Calculated properties

| Crystal | Space group | Functional | 400–700 nm absorption cross section per volume of a sphere in water in the small-particle limit [μm²/μm³] | 700–1350 nm absorption cross section per volume of a sphere in water in the small-particle limit [μm²/μm³] |
|---|---|---|---|---|
| IrZrSc | Pnma, #62 | r2SCAN | 13 | 6.0 |
| Zn4Pd3Rh | Pmmm, #47 | r2SCAN | 20 | 6.0 |
| Cu3Pt5 | Cmmm, #65 | r2SCAN | 15 | 2.8 |
| AgAu2Zn6 | C2/m | r2SCAN | 12 | 2.5 |
| Al3Zn3Ta2 | Pmmm, #47 | r2SCAN | 13 | 7.5 |
| Rh3Ac4 | C2/m, #12 | r2SCAN | 13 | 5.7 |
| SrSc4Ni5 | P4/mmm | r2SCAN | 23 | 7.2 |
| Ga6Au3Y2 | P-62m, #189 | r2SCAN | 11 | 5.4 |